DFT results

| compound | symmetry | system | theory | remark | result | lab value |
|---|---|---|---|---|---|---|
| Al3P2As | Imm2 | +2% uniaxial strain along [001], other dimensions held | DFT-PBEsol | - | lowest Γ-point phonon frequency excluding acoustic modes (imaginary reported as negative) 107.5 cm⁻¹; ⟨ε_∞⟩ 8.800 | - |
| Ba2ZrSnO6 | P4/mmm | - | rigid-ion Morse (force field) | - | Voigt–Reuss–Hill shear modulus 99.08 GPa; VRH Young's modulus 248.2 GPa; C11 324.8 GPa; C12 88.76 GPa; C13 90.33 GPa; C33 314.9 GPa | - |
| HgGaSn2O6 | R3 | +3% biaxial strain in the (0001) plane | DFT-PBEsol | - | average DOS within approximately ±0.2 eV of the Fermi level 0.113 states/eV per atom; elastic strain energy 19.88 meV/atom; mean biaxial stress (tension positive) 8.582 GPa | - |
| B5N4P | R3m | -1.5% biaxial strain in the (0001) plane | DFT-PBE | - | strain perpendicular to the (0001) plane 1.153 % | - |
| cubic GaSb | - | -2.4% uniaxial strain along [001] | PW91 | doubtful: the gap is so narrow that the bands may be crossed or inverted | calculated energy gap 0.13 eV | unstrained GaSb (zincblende, F-43m): band gap 0.75 eV (300 K) |
| ordered Ba0.5Sr0.5RuO3 | Amm2 | +1% biaxial strain in the (010) plane | DFT-PBE | - | average DOS within approximately ±0.2 eV of the Fermi level 0.621 states/eV per atom; elastic strain energy 2.848 meV/atom; mean biaxial stress (tension positive) 3.266 GPa | - |
| La2O3 | Ia-3 | on the lattice of Y2O3 | HSE06@PBE | - | calculated energy gap 5.01 eV | unstrained La2O3 (P-3m1): band gap 5.4 eV |
| cementite-type Ni3C | - | +2.4% uniaxial strain along [001] | PET-MAD-S 1.6 (machine-learned potential) | - | volume 9.1 Å^3/atom | - |
| Ni2PCl | P-4m2 | +2% biaxial strain in the (001) plane | DFT-PBE | without LO-TO splitting | maximum zone-center phonon frequency (no LO-TO splitting) 466 cm⁻¹ | - |
| HfZrN | Cmmm | -3.6% biaxial strain in the (100) plane, other dimensions held | SevenNet-l3i5 (machine-learned potential) | - | elastic strain energy 55.08 meV/atom; mean biaxial stress (tension positive) -16.70 GPa | - |
| Al3V3N8 | P-6 | - | SevenNet-l3i5 (machine-learned potential) | - | enthalpy of formation -0.90 eV atom⁻¹ | - |
| Ti3Co3Ge2Si | P-62m | - | PET-OMat-S (machine-learned potential) | - | compression modulus 168 GPa | - |
| ordered PbHf0.5Ti0.5O3 | Fm-3m | - | DFT-PBEsol | - | calculated energy gap 2.37 eV | - |
| w-AlN | - | - | GW (G₀W₀@PBE) | - | calculated minimum direct band gap 5.654 eV | band gap 6.2 eV (2H, 300 K) |
| Al5BAs6 | P3m1 | - | MACE-MPA-0 (machine-learned potential) | - | C44 26.57 GPa; Poisson's ratio (Voigt–Reuss–Hill average) 0.321; empirically estimated Vickers hardness 4.850 GPa; v_L (polycrystal) 5.717 km/s; polycrystalline transverse sound velocity 2.934 km/s; Debye temperature from elastic constants 348.8 K | - |
| MnReS4 | P-1 | - | PBE+D3(BJ) | doubtful | electron effective mass 3.01 m_e | - |